Calculated properties

When the initial uptake of tricarbonyl(trimethylenemethane)ruthenium after the inhibitor trimethoxy(propyl)silane (100 Pa; a full layer wherever it stays) on a-WO₃ vs. a-SiO₂ substrate pair (the former modeling W native oxide with 4.1 OH/nm², the latter with 4.1 OH/nm²) (p_precursor = 10 Pa) is calculated with transition-state theory on r2SCAN+rVV10 (no better than guessing on published processes) (remark: this method missed its lab check on sticking probabilities; first steps on ideal surfaces, not a film's selectivity; one patch of a glass that a learned potential made; the limits are for a further step that takes 1 s or no time; the reference surface relaxed to a lower form; the slab has a lower form; this approach missed its lab check on selectivity; uptake on oxidised W is rough), the lower limit of the base-10 logarithm of the rate of uptake on oxidised W relative to that on SiO₂ at 250 °C is -5.8, the lower limit of the base-10 logarithm of the rate of uptake on oxidised W relative to that on SiO₂ at 350 °C is -4.7, the upper bound of the log10 uptake-rate ratio of oxidised W to SiO₂ at 250 °C is -4.3 and the upper bound of the log10 uptake-rate ratio of oxidised W to SiO₂ at 350 °C is -1.4.